Simulation summary

According to r2SCAN+rVV10, the etch step HCl(g) → Cl (on 1 Hf) + H (on 1 O) (HCl splitting its H-Cl bond, starting over Hf and O) on amorphous HfO2 with 6.7 OH per nm² (1.19 nm² cell) (remark: one patch of a glass that a learned potential made) has a zero-point correction to the adsorption energy before reaction of 0.04 eV and a zero-point correction to the reaction energy (from the separated reactants to the product) of 0.12 eV. According to DD-r2SCAN, a defect pair of a fluorine-on-nitrogen substitution and a gallium vacancy in gallium nitride (total spin moment of 1 μB in the 0 charge state and 0 μB in the -1 charge state) has a mass-weighted displacement ΔQ between the charge states (0/-1) of 1.73 amu^½ Å and a largest displacement of an atom between the charge states (0/-1) of 0.11 Å. According to LAK, tetragonal Cu3AsSe4 [I-42m] (r2SCAN-optimized geometry) has a product ρλ of resistivity and mean free path (constant mean free path, along a) of 66.1 ×10⁻¹⁶ Ω m², a product ρλ of resistivity and mean free path (constant mean free path, along c) of 76.6 ×10⁻¹⁶ Ω m² and a product ρλ of resistivity and mean free path (constant mean free path, from the conductivity's mean over directions) of 69.3 ×10⁻¹⁶ Ω m². At the LAK on r2SCAN geometries level, an In atom (bonded to 5 O; 3.60 Å from the defect) at interstitial H (charge -1; as a hydroxyl; nearest metals In at 2.7 Å, In at 2.8 Å, In at 2.9 Å, In at 3.0 Å and In at 3.1 Å) in a-In2O3 (remark: such values missed their lab check, which had only other elements; a learned potential made the glass; it may ionize in a larger cell; metals trap two of the electrons, and in HSE06 such forms are almost never as stable as charge +1) shows a quadrupole coupling C_Q of ¹¹⁵In of -195 MHz. According to HSE06 on r2SCAN geometries, an O atom (bonded to 1 In, 1 Ga and 2 Zn; 3.08 Å from the defect) at interstitial H (charge +1; as a hydroxyl; nearest metals Zn at 2.6 Å, Zn at 2.6 Å, In at 2.6 Å, Zn at 2.8 Å and Zn at 2.8 Å) in amorphous multicomponent oxide with In, Ga and Zn cations in a mole ratio of 5:1:6 (remark: such values missed their lab check; a learned potential made the glass; includes a lasting rearrangement of the glass) has a quadrupole coupling C_Q of ¹⁷O of -2.46 MHz. At the LAK on r2SCAN geometries level, a Zn atom (bonded to 4 O; 3.84 Å from the defect) at interstitial H (charge +1; as a hydroxyl; nearest metals Zn at 2.4 Å, Zn at 2.5 Å, Zn at 2.6 Å, In at 2.7 Å and Zn at 2.9 Å) in a-InGaZnO4 (remark: such values missed their lab check; a learned potential made the glass; includes a lasting rearrangement of the glass) shows a quadrupole coupling C_Q of ⁶⁷Zn of -27.0 MHz. At the r²SCAN level, H_i defect in amorphous Ga-Zn oxide, cation ratio Ga:Zn = 1:1 (total charge -1, r(H–Zn)₁ = 1.68 Å, r(H–Zn)₂ = 1.73 Å, r(H···O) = 2.52 Å to the nearest O) (remark: a learned potential made the glass; this method's wavenumbers just missed their lab check) shows a highest harmonic wavenumber of H of 1380 cm-1 and a Bader charge of H of -0.43 e. According to optB88-vdW//r2SCAN+rVV10, a full inhibitor layer of ethanethiol (bound by EtSH → C2H5S* + ½ H2) on Cu(111) (clean surface) (1.48 nm² periodic slab, molecular surface concentration 6.1 nm⁻²) (remark: r2SCAN+rVV10 missed its lab check on layers' densities and losses) has a mean reaction energy per molecule of -1.17 eV and a reaction energy of putting back the most weakly held molecule of -1.28 eV. According to r2SCAN ΔSCF on r2SCAN+rVV10 geometries, a Si atom (in ISi; bonded to I, and to 3 Rh of the surface) of reacted SiI4 (split into ISi (on Rh) and 3 × I (on Rh)) on bare Rh(111) slab (areal coverage of 1.01 per square nanometer) (remark: its lab check passed, but had no case like this; other products may be lower) has a core-level Si 2p3/2 binding energy (from the Fermi level, calibrated to one measured line) of 99.37 eV. According to TASK on r2SCAN geometries, bulk SnO2 (P42/mnm) in which S substitutes for 3.12 mol% of the O (dopant density 1.7×10²¹ cm⁻³) (periodic array of neutral dopants, at the undoped r2SCAN lattice, site symmetry m, no spin-orbit coupling) (remark: not checked against measurements; another form is close in energy, and other methods may prefer it; the valence band edge is ill-defined) has a theoretical mean energy of the impurity band in the gap (above the valence band edge) of 0.40 eV, a theoretical bottom of the impurity band in the gap (above the valence band edge) of 0.37 eV, a theoretical top of the impurity band in the gap (above the valence band edge) of 0.44 eV, a filling of the impurity band in the gap of 100 %, a share on S of the impurity band in the gap of 47 % and a share on S's neighbors of the impurity band in the gap of 3 %. According to HSE06-D3(BJ)//r2SCAN+rVV10, the reaction O-H* + Ru(EtCp)2 → O-Ru(EtCp)* + EtCpH (Ru(EtCp)2 = bis(ethylcyclopentadienyl)ruthenium) at a full inhibitor layer of (tert-butyl)(dimethylamino)dimethylsilane (bound by SiMe2(tBu)(NMe2) + H* → SiC6H15* + C2H7N; 0.7 per nm²) on methylated a-SiO2 slab modeling SiOCH, bearing 2.8 Si-CH3 groups and 1.4 OH groups per nm² (supercell area of 1.45 nm²) (remark: not checked against measurements; one patch of a glass that a learned potential made; the slab may have a lower form) has a transition-state energy (relative to the separated reactants) of 1.89 eV, an activation barrier (from the adsorbed state) of 2.81 eV, a shift of the transition-state energy by the inhibitor (inhibited less uninhibited surface, each at its best site) of 0.65 eV, a reaction energy (from the separated reactants to the adsorbed products) of 1.17 eV and a reaction energy (from the separated reactants to the separated products) of 2.46 eV. At the r²SCAN level, an O atom (bonded to 1 In, 1 Ga and 2 Zn; 2.56 Å from the defect) at an O vacancy (charge +2; the missing O was bonded to 1 In, 2 Ga and 1 Zn; nearest metals Ga at 2.4 Å, Zn at 2.5 Å, In at 2.5 Å, Ga at 2.8 Å and Ga at 3.6 Å) in amorphous multicomponent oxide with In, Ga and Zn cations in a mole ratio of 1:2:1 (remark: such values missed their lab check; a learned potential made the glass) shows a quadrupole coupling C_Q of ¹⁷O of 2.50 MHz and a field-gradient asymmetry η of 0.65. At the PBE0-D3(BJ)//ωB97X-D3(BJ) level, the gas-phase dissociative electron attachment e⁻ + InH(OMe) → InH⁻ + OCH3 (remark: not checked against measurements) shows a thermochemical threshold energy at 0 K of 1.36 eV. According to HISS, regular Al-O bond near the a-Al2O3/a-InGa3Zn2O8 interface (1.9 Å into the amorphous Al2O3 from interface 1, total charge 0, reaction: Al-O + H2 → Al-H + H-O) (remark: one path at one site in one model; not checked against measurements) has an energy of the initial state relative to the neutral site alone and H2 in the gas of 1.69 eV, an energy of the transition state relative to the neutral site alone and H2 in the gas of 2.59 eV and an energy of the final state relative to the neutral site alone and H2 in the gas of 2.46 eV. At the LC-ωPBE-D3(BJ)/SMD//B3LYP-D4 level, the aqueous cleavage of the In-P bond of InCl2(H2O)-PH2 (a cluster model of InP) by HCl (3 further explicit waters, etchant at 1 mol/L, its parts already together, a path on which the metal first binds the new group) (remark: this method missed its lab check; includes the metal's uptake of water; the metal may hold too few waters) shows a Gibbs energy of the product complex relative to the separated reactants (25 °C) of -34.6 kJ/mol. At the a mean-field microkinetic model on RPBE//rev-vdW-DF2 (worse than guessing on published processes) level, thermal ALD of Mo on Mo(111) from MoCl4, then N2H4 (doses: 10 Pa for 2 s then 100 Pa for 10 s, with 5 s purges) (remark: this model missed its lab check; saturation is unsure, as dense layers rebuild the surface; near this end, etching may be this functional's error) shows a highest temperature of the ALD window (scanned from 50 to 400 °C) of 350 °C.